Calculations on MgGeSi2N4 (space group I-4) with vdW-DF yield an enthalpy of formation of -0.75 eV/atom.